Computed values

We ran HSE06-D3(BJ)//r2SCAN+rVV10 on the reaction O-H* + Hf(MeCp)2Me(OMe) → O-Hf(MeCp)2(OMe)* + CH4 (Hf(MeCp)2Me(OMe) = methoxo(methyl)bis(methylcyclopentadienyl)hafnium) at a full inhibitor layer of trimethoxy(propyl)silane (bound by Si(nPr)(OMe)3 + H* → SiC5H13O2* + CH4O; 2.5 per nm²), less one molecule per cell, on a-HfO2 (6.7 OH/nm²) (slab cell with a surface area of 1.19 nm²) (remark: not checked against measurements; a spectator ligand has slipped on or left its metal; one patch of a glass that a learned potential made) and found that its ΔE_TS (vs. separated reactants) is 0.91 eV, its transition-state energy relative to the adsorbed state is 2.12 eV and its ΔE‡ shift of the TS level by the inhibitor (inhibited − uninhibited, best site on each) is 1.58 eV.
We ran ωB97X-D3(BJ) on gaseous LuOF (name: fluorooxolutetium) and found that its ω_harm (mode 1 of 3, numbered by increasing wavenumber) is 180 1/cm, its ω_harm (mode 2 of 3, numbered by increasing wavenumber) is 549 1/cm and its ω_harm (mode 3 of 3, numbered by increasing wavenumber) is 852 1/cm.
We ran LAK on r2SCAN geometries on an O atom (bonded to 4 In; 3.36 Å from the defect) at interstitial H (charge -1; as a hydroxyl; nearest metals Zn at 2.4 Å, Ga at 2.9 Å, In at 2.9 Å, In at 2.9 Å and In at 3.0 Å) in amorphous 2:1:1 indium-gallium-zinc oxide (remark: such values missed their lab check; a learned potential made the glass; it may ionize in a larger cell; metals trap two of the electrons, and in HSE06 such forms are almost never as stable as charge +1) and found that its electric quadrupole coupling constant C_Q of the O-17 nucleus is 1.80 MHz.
We ran r2SCAN on r2SCAN+rVV10 geometries on a C atom (bonded to O, and to Al of the surface) of intact adsorbed CO on bare Al(111) (coverage 0.91 per nm²) and found that its ground-state partial charge on C from Bader analysis is 0.64 e, its Bader charge of C with the core hole (hole charge included) is -0.02 e and its change in adsorbate Bader electron population from the ground state to the core-hole state (overestimates electron transfer) is 1.12.
We ran ωB97M-V//ωB97X-D3(BJ) on gaseous Ti(NH2)(NMe2)2 (name: amidobis(dimethylamido)titanium) and found that its weight of Ti-centered 3d orbitals in the vertical-ionization hole orbital is 78 %, its weight of Ti-centered 4s orbitals in the vertical-ionization hole orbital is 16 % and its RMS radius of the vertically ionized orbital is 1.3 angstrom.
We ran CCSD(T)//ωB97X-D3(BJ) on the gas-phase dissociative ionization e⁻ + RhFCl → RhCl + F⁺ + 2 e⁻ (remark: not checked against measurements) and found that its thermodynamic threshold (T = 0 K) is 21.38 eV.
We ran ωB97M-V/SMD//B3LYP-D4 with no outer waters on the conversion of [Co(H2O)6]²⁺ to [Co(C2H7NO)(H2O)4]²⁺ in water with uptake of one C2H7NO and loss of 2 H2O (ligand, in any protonation state: ethanolamine) (remark: this method missed its lab check; the method's mean absolute error on like measurements is 8.1 log units) and found that its lg K for complex formation at 25 °C is 6.8 and its standard free energy of reaction (ΔG°_r, 25 °C) is -38.7 kJ mol⁻¹.
When the reaction MoO(OH)Br2* + H* → MoOBr2* + H2O* on Mo(321) is calculated with harmonic transition-state theory on rev-vdW-DF2 (remark: this method missed its lab check on barriers; only an estimate, as no saddle converged; further bonds break past the saddle), the base-10 logarithm of the per-site forward rate constant in s⁻¹ at 200 °C and unit coverages is -0.2, the base-10 logarithm of the per-site forward rate constant in s⁻¹ at 300 °C and unit coverages is 2.4 and the base-10 logarithm of the per-site forward rate constant in s⁻¹ at 400 °C and unit coverages is 4.2.
We ran r2SCAN-D4/SMD//B3LYP-D4 with no outer waters and a literature proton hydration energy on the aqueous half-reaction [CrF(H2O)5]²⁺ + e⁻ ⇌ [CrF(H2O)5]⁺ (remark: the same calculation in ωB97M-V/SMD missed its lab check; the method's mean absolute error on like measurements is 0.26 V) and found that its standard reduction potential on the SHE scale is -0.62 V.
We ran ωB97M-V//ωB97X-D3(BJ) on gaseous Mo(NtBu)Br (name: bromo(tert-butylimido)molybdenum) (remark: not checked against measurements) and found that its VIE is 7.74 eV, its adiabatic IP is 7.26 eV, its vertical electron affinity EA_v is 1.31 eV, its electron affinity E(optimized neutral) − E(optimized anion) is 1.42 eV and its VDE (anion) is 1.45 eV.
We ran DFT-HSE06 on the polar Pca2₁ phase of HfO2 with 6.25 cat.% Er and compensating vacancies on 1.56% of O sites (unstressed, disorder represented by a single Hf30Er2O63 quasirandom cell) (remark: not checked against measurements) and found that its a is 5.258 angstrom, its lattice constant b is 5.049 angstrom and its c is 5.089 angstrom.
We ran PBE0-D3(BJ)/SMD//B3LYP-D4 on the aqueous cleavage of the Ge-Ge bond of Ge(GeH3)(OH)2-GeH3 (a cluster model of germanium) by two HF (3 additional explicit water molecules, 1 M preassociated etchant, associative pathway) (remark: this method missed its lab check; in ωB97M-V/SMD it lies below a neighboring minimum, so is no barrier from that side) and found that its ΔG_TS1 vs. isolated reactants (Ge–F bond making plus 2 H transfers, T = 25 °C) is 48.4 kJ mol⁻¹.
When the decomposition of surface-bound CH3CH to surface-bound CH2CH and hydrogen adatom on Ni(111) is calculated with RPBE//rev-vdW-DF2 (remark: not checked against measurements), the reaction energy at infinite separation of the adsorbed species is 0.15 eV.
We ran DFT-PBEsol on a 3-atom Au cluster on TiN(111), with a full layer of O in the places of the next N (lowest form found, unreacted with the surface) (remark: the same calculation in r2SCAN+rVV10 missed its lab check; rests on an intact structure that is metastable against reacting with the surface; an idealized termination) and found that its energy per atom to break the cluster up completely into isolated adatoms on the surface is 1.49 eV, its E_(N−1) + E_1 − E_N (adsorbed clusters and isolated adatom) is 2.11 eV, its formation energy per atom relative to the bulk metal is 1.71 eV and its mean adsorption energy per atom relative to free atoms (positive = exothermic) is 2.03 eV.
When an O vacancy with extra NH, near the a-HfO2/a-In2O3 interface (within non-crystalline In2O3, 2.4 Å from interface no. 1) is calculated with DFT-HSE06 (remark: one site in one model), the net spin moment of the cell at charge 0 is 0.00 Bohr magnetons.
We ran PBEsol + Landauer transport on the fcc Cu Σ11 (332)[1-10] symmetric tilt GB with Mn at the boundary (Cu-site substitution, solute areal density 3.34 nm⁻²) (remark: the same calculation in r2SCAN missed its lab check on pure metals' clean boundaries; the functionals differ widely on the added resistance; what a magnetic solute adds depends strongly on the functional; may not be converged) and found that its RA of the spin-up channel alone is 0.415 fΩ m² and its spin-down areal resistance is 0.708 fΩ m².
When gaseous Cu(CO)2 (name: dicarbonylcopper) is calculated with ωB97M-V//ωB97X-D3(BJ), the weight of C-centered 2p orbitals in the vertical-ionization hole orbital is 62 %, the weight of O-centered 2p orbitals in the vertical-ionization hole orbital is 24 %, the proportion of the orbital vacated on vertical ionisation lying outside the occupied shells of the free atoms is 15 % and the RMS radius of the vertically ionized orbital is 2.2 angstrom.
When the gas-phase dissociative ionization e⁻ + TiCl(OMe)3 → Ti(OMe)3 + Cl⁺ + 2 e⁻ is calculated with B2GP-PLYP-D3(BJ)//ωB97X-D3(BJ) (remark: not checked against measurements), the thermodynamic threshold (T = 0 K) is 17.30 eV.
We ran rev-vdW-DF2//r2SCAN+rVV10 on the reaction [C6H4N3]* + Ru(EtCp)2 → EtCp* + [C6H4N3]Ru(EtCp) (Ru(EtCp)2 = bis(ethylcyclopentadienyl)ruthenium) at a full inhibitor layer of benzotriazole (bound by benzotriazole + OH* → C6H4N3* + H2O; 2.1 per nm²), less one molecule per cell, on a-SiO2 (4.1 OH/nm²) (slab cell with a surface area of 1.45 nm²) (remark: not checked against measurements; from a constrained structure, not a true saddle; one patch of a glass that a learned potential made; the reference layer relaxed to a lower form; the slab has a lower form) and found that its ΔE_TS (vs. separated reactants) is 1.80 eV and its transition-state energy relative to the adsorbed state is 2.60 eV.
When gaseous GaH2(NMe2) (name: (dimethylamido)dihydridogallium) is calculated with PBE0-D3(BJ)//ωB97X-D3(BJ), the VIE is 8.18 eV.
We ran r2SCAN on r2SCAN+rVV10 geometries on one NH3 molecule in C96H54 model of a-C:H at 36 at% H (lowest-energy site in one cell, centered 2.57 Å from the nearest atom of the pristine glass, shortest H–H contact 2.25 Å) (remark: not checked against measurements; the glass is a bond-switching model; for the intact gas, which may also react with the glass) and found that its incorporation energy relative to the isolated gas species (negative if bound) is -0.25 eV.
When the N-O pair (N_Si–O_i) in Si (charge 0, C1 symmetry, local vibrational mode: the highest of 4, an asymmetric Si-O-Si stretch) is calculated with DFT-r2SCAN, the fractional contribution of the defect's oxygen atom to the kinetic energy of the mode is 0.80, the fraction of the mode's kinetic energy on a Si atom 1.62 Å from the defect's O atom is 0.12, the fraction of the mode's kinetic energy on a Si atom 1.64 Å from the defect's O atom is 0.08 and the displacement angle θ relative to ⟨111⟩ (defect O) is 4 degrees.
When an isolated neutral He–Ta atom pair (lowest-energy state found, μ > 0 for Ta(δ+) polarity) is calculated with scalar-relativistic r2SCAN, the μ(R = 0.8 Å) is 1.50 D, the μ(R = 0.9 Å) is 1.28 D, the μ(R = 1 Å) is 0.92 D, the μ(R = 1.1 Å) is 0.52 D, the μ(R = 1.2 Å) is 0.13 D and the μ(R = 1.3 Å) is -0.24 D.
When an O atom (bonded to 1 In and 1 Ga; 3.06 Å from the defect) at interstitial H (charge -1; as H on metal; nearest metals In at 1.8 Å, Zn at 1.8 Å, Ga at 2.8 Å, In at 2.9 Å and Zn at 3.0 Å) in amorphous In-Ga-Zn oxide (In:Ga:Zn = 4:2:3) is calculated with LAK on r2SCAN geometries (remark: such values missed their lab check; a learned potential made the glass; usually not the lowest form at this charge), the electric quadrupole coupling constant C_Q of the O-17 nucleus is 4.43 MHz.